DFT results

Ra2TlTaO6 (Fm-3m), (110) surface, 9.0 Å film
functional: r²SCAN
EA: 5.07 eV

HfTeHI (R3m, #160), 2D form, 1L nanosheet
functional: SCAN
remark: doubtful
EA: 2.45 eV

Cs2BaI4 (010) (C2/m, #12), 10.1 Å thick
functional: HSE12
EA: 1.77 eV

CaPtP (110) (Pmc21, #26), 11.5 Å thick
functional: HISS
EA: 3.45 eV

InHBr (001) (C2/m, #12), 13.4 Å thick
functional: rev-vdW-DF2
EA: 3.11 eV

lead metastannate (11-20) (R-3, #148), 10.9 Å thick
functional: LDA
EA: 3.67 eV

Y2LuScO6 (P-6m2), (11-20) surface, 7.2 Å film
functional: HSE06
EA: 1.43 eV

CsRb2LaF6 (010) (C2/m, #12), 10.5 Å thick
functional: HSE06
EA: 1.69 eV

cesium nonachlorodibismuthate (0001) (P321, #150), 9.4 Å thick
functional: HSE06
EA: 2.86 eV

PbSnTe2 (Amm2, #38), 2D form, number of layers: 2
functional: LDA
remark: doubtful
EA: 3.48 eV

CBiO3 (R-3m, #166), 2D form, 1L nanosheet
functional: HSE06+D3
EA: 2.59 eV

LuSeO3F (010) (P21/m, #11), 3.4 Å thick
functional: r²SCAN+D4
EA: 2.34 eV

calcium nitride bromide (11-20) (R-3m, #166), 7.3 Å thick
functional: HSE06@PBE
EA: 1.68 eV

Sn3GeS4Se4, neutral Se vacancy (site 1 of 4) in a sheet, 36-atom cell
functional: SCAN+rVV10
EA: 5.16 eV

CsCdAs, (100) surface slab, thickness t ≈ 9 Å (ordered-cell indices), P substitution at the outermost As sites
functional: HSE06
EA: 2.01 eV

ZrOTe (P4/nmm), sheet, 2 layers
functional: LDA
EA: 4.79 eV

CsRbTlSb (010) (Imm2, #44), 9.3 Å thick
functional: HSE06
EA: 1.90 eV

Tl2HSBr, (100) surface slab, thickness t ≈ 12 Å (ordered-cell indices), Cs substitution at the outermost Tl sites
functional: HSE06
EA: 1.84 eV

TaOI2, 2D form
functional: r²SCAN
EA: 4.04 eV

MgCdHgS3 (010) (Imm2, #44), 4.1 Å thick
functional: HSE06
EA: 3.62 eV

lanthanum tantalate (101) (I41/a, #88), 14.6 Å thick
functional: rMS-RPBEl
EA: 0.85 eV

RbScO2 (110) (I-42d, #122), 6.3 Å thick
functional: HSE06
EA: 1.33 eV

CdZnTe2 (110) (Pmc21, #26), 11.5 Å thick
functional: PBEsol+D3(BJ)
EA: 3.94 eV

MgS2 (Pa-3), (110) surface, 8.6 Å film
functional: GGA-PBEsol
EA: 3.46 eV